compound & symmetry & system & functional & result & experiment \\
\hline
A15 V3As & Pm-3n & +0.5% biaxial strain in the (110) plane & r2SCAN & volume per atom 13.1 Å³/atom & - \\
α-SnO & P4/nmm & +0.8% (001) biaxial strain & PBE+D3(BJ) & lattice constant a 3.868 Å; c 4.721 Å; density 6.333 g/cm3; average distance from each atom to its closest neighbor 2.251 Å; smallest first-neighbour distance of oxygen 2.251 Å; distance from O to its farthest first-shell neighbor 2.251 Å & unstrained SnO (tP4, P4/nmm): density = 6.45 g/cm³; unstrained SnO (tetragonal, P4/nmm): a = 3.802, c = 4.836 Å \\